First-principles data

Task: estimate the BLYP result for W2N in P63/mmc (+1.6% biaxial strain in the (0001) plane).
Answer: V/N 13.0 Å3/atom

Q: What does PET-MAD-S 1.6 (machine-learned potential) give for Mg₂BeN₂ in No. 139?
A: The average κL at 300 K is 19.51 W m-1 K-1, the phonon thermal conductivity κph in the plane normal to c at 300 K is 21.35 W m-1 K-1, the c-axis κ_lat at 300 K is 15.82 W m-1 K-1 and the directionally averaged lattice thermal conductivity at 300 K without isotope scattering is 20.64 W m-1 K-1.

Task: estimate the DFT (LDA) result for AgBr₃ in No. 166 (remark: doubtful: it relaxed to a cell whose proportions differ from the given one's by over 8%).
Answer: formation energy from the elements -0.45 eV/atom

Task: estimate the DFT-PBEsol result for InGaAl₃P₅ in No. 44 (+0.5% biaxial strain in the (001) plane).
Answer: strain energy 0.394 meV/atom and mean biaxial stress (tension positive) 0.590 GPa

Task: estimate the DFT-PBEsol result for BaSrAg₂SbAs in No. 12 (remark: doubtful: it relaxed to a cell whose proportions differ from the given one's by over 8%).
Answer: V/N 27.1 Å3/atom

Task: estimate the evGW0@r2SCAN result for SrCaAuSb in No. 216.
Answer: calculated energy gap 0.82 eV

Q: What does DFT (LDA) give for CsAcSe₂ in No. 194 (on the lattice of CsAcS2)?
A: The low-frequency dielectric constant is 10.7.

Q: What does DFT-r2SCAN give for AuIn2Ga in R3m?
A: The density of electronic states g(E) within roughly 0.2 eV on either side of the Fermi level is 0.350 states/eV per atom, the average band velocity magnitude at EF is 11.18 10⁵ m/s, the intraband plasma frequency ωp (isotropic average) is 7.497 eV, the intraband plasma frequency ωp (E ∥ ab) is 7.185 eV, the Drude plasma energy ħω_p along the c axis is 8.084 eV and the orientationally averaged ρλ figure of merit is 10.97 10⁻¹⁶ Ω m².

Task: estimate the PET-MAD-S 1.6 (machine-learned potential) result for CaYAgZn in No. 216.
Answer: V/N 23.8 Å3/atom

Q: What does DFT-r2SCAN give for wurtzite ZnS in P63mc (+2.4% uniaxial strain along [11-20], other dimensions held)?
A: The calculated smallest valence-to-conduction band gap at the same k-point is 2.655 eV.
When unstrained ZnS (2H, P63mc) is measured, the band gap is 3.91 eV (2 K, gap at Gamma).

Task: estimate the DFT-r2SCAN result for PrAuPb in No. 186 (remark: doubtful: the cell isn't fully relaxed).
Answer: formation energy from the elements -0.87 eV/atom

Task: estimate the DFT-HSE06 result for Zn4SSeTe2 in I-42m.
Answer: calculated energy gap 1.91 eV